Compound	Case	Functional	Remark	Energy change on moving a substitutional solute atom from bulk MoSi2 to the Si3N4 fracture surface [eV]
Mn-for-Mo substitution at the commensurate tetragonal MoSi2(110)/β-Si3N4(0001) interface	solute coverage 1 atom per 0.53 nm², 3:1 coincidence cell, 29.9° rotation, Si3N4 strained 3.1% and 2.8%	r²SCAN	not checked against measurements; an idealized interface, with no sites tried inside the Si3N4; the fracture surfaces are metastable; includes a transfer of charge that parted faces wouldn't have	-0.78